| compound | space group | system | theory | result |
|---|---|---|---|---|
| CsHI2 | I4/mcm | - | sX-LDA | computed electronic band gap 4.2 eV |
| W2Mn3CoGa2 | I4mm | - | MACE-MPA-0 (machine-learned potential) | E_f -0.1 eV/atom |
| HfTa3CN3 | Pm-3m | on the lattice of HfZr3CN3 | HSEsol | computed electronic band gap 0.0 eV |
| ZrTiPd | P4/nmm | - | DFT-r2SCAN | product of resistivity and electron mean free path along the c direction 15.60 10⁻¹⁶ Ω m² |